Calculated properties

Crystal, Symmetry, System, Theory, Remark, Result
ZrGe3Si2N8, "R-3m, #166", -, MS0, -, volume 10.1 Å³ per atom
cadmium beryllium zinc sulfide CdBeZn2S4, "P3m1, #156", keeping the MgBeZn2S4 lattice, HSE06 hybrid DFT, -, calculated smallest direct gap 3.092 eV
CdZn4Se4Te, "R3m, #160", -, M08-HX, -, calculated band gap 3.19 eV
zirconium tantalum carbide ZrTa2C2, "Immm, #71", -, HSE06 hybrid DFT, -, density of states within about 0.2 eV of the Fermi level 0.257 states/eV per atom
In3BAs4, Pmm2, -, MACE-MPA-0 (machine-learned potential), without LO-TO splitting, highest zone-center phonon 442 cm⁻¹
NbVMo4, Cmmm, -, HSE06 hybrid DFT, -, calculated band gap 0.00 eV
PtRhAl2, I-4m2, on the lattice of PtNiAl2, r2SCAN+rVV10, -, "resistivity times mean free path, ρλ (in the basal plane) 9.365 10⁻¹⁶ Ω m²; resistivity times mean free path, ρλ (along c) 10.33 10⁻¹⁶ Ω m²"
RuSbAs, "P21/c, #14", -, DFT (PBEsol), -, formation energy -0.25 eV per atom
HgCd3S2Te2, P3m1, -, r2SCAN meta-GGA, -, density 5.892 g/cm³; mean distance to the nearest neighbour 2.629 Å; lattice constant a 4.397 Å; lattice constant c 14.43 Å; mean distance from the Cd site to its 4 nearest neighbours 2.695 Å
SnSTe, "P-6m2, #187", -, rVV10, -, density 5.575 g/cm³; mean distance to the nearest neighbour 2.956 Å; lattice constant a 4.011 Å; lattice constant c 11.90 Å; mean distance from the Sn site to its 6 nearest neighbours 2.956 Å
tantalum rhodium germanide TaRhGe, "F-43m, #216", -, DFT (PBEsol), -, formation energy -0.56 eV per atom
MgAu2ZnAl intermetallic, "P3m1, #156", -, DFT (PBEsol), -, formation energy -0.41 eV per atom
HgSnCl6, R-3, -, DFT (PBEsol), without LO-TO splitting, highest zone-center phonon 296 cm⁻¹
half-Heusler TaRhSn, -, -, DFT (PBEsol), -, bulk modulus 183 GPa
HfSi3C4, "R3m, #160", -, MACE-MPA-0 (machine-learned potential), -, volume 12.0 Å³ per atom
indium gallium selenide In3GaSe4, "R3m, #160", (0001) in-plane biaxial strain of +3%, r2SCAN+D3(BJ)-ATM, -, volume 29.5 Å³ per atom